Calculated properties

HSE06+D3(BJ) predicts that C12H12I4CuN2 (P-1, No. 2) has a cell volume per atom of 13.3 A^3/atom.
HSE06+D3 gives COTe (R3m, No. 160) a calculated direct band gap of 4.150 eV and a harmonic mean of the directional hole effective masses of 1.735 mₑ.
LDA predicts that FePtAuCu (I-4m2, No. 119) has a cell volume per atom of 13.6 A^3/atom.
PET-OMat-S+D3(BJ) (machine-learned potential) gives Cd4Zn2S3Te3 (P3m1, No. 156) (remark: without LO-TO splitting) a maximum zone-center phonon frequency (no LO-TO splitting) of 311 1/cm.
HSE06+D3(BJ) predicts that Ti2SiBiTe2 (P-4m2, No. 115) has a cell volume per atom of 19.8 A^3/atom.
r²SCAN gives MoIr2Co (Amm2, No. 38) a K0 of 309 GPa.
HSE06 predicts that Cd6S2SeTe3 (P3m1, No. 156) has a calculated energy band gap of 0.96 eV.
HSE06 predicts that WTa3Te8 (P-6m2, No. 187) (pressure: 8 GPa) has a calculated energy band gap of 0.00 eV.